Simulation summary

1. Ca2SnSe4 in Pbam: HSE V/N 26.2 A^3/atom